First-principles data

Compound & Space group & Method & Average volume per atom [Å³/atom] \\
\hline
monoclinic Sc$_{2}$Fe$_{2}$CP$_{2}$ & C2/m & r2SCAN & 13.1 \\
orthorhombic LiPaSnSe$_{4}$ & Imma & r²SCAN+rVV10 & 28.9 \\
orthorhombic Mn$_{2}$FeAs$_{2}$ & Ibam & r2SCAN & 17.1 \\
monoclinic Zr$_{2}$W$_{4}$Al$_{3}$C$_{3}$ & C2/c & r2SCAN & 14.1 \\
cubic Sr$_{2}$Mg$_{6}$RhIr & Fm$\bar{3}$m & r2SCAN & 25.8 \\
orthorhombic Y$_{4}$NiRh$_{3}$ & Pmmm & r2SCAN & 19.8 \\
U2VS6 & P21/c & r2SCAN & 20.5 \\
Rb2Nb3Cl9 & C2/m & r²SCAN+rVV10 & 26.1 \\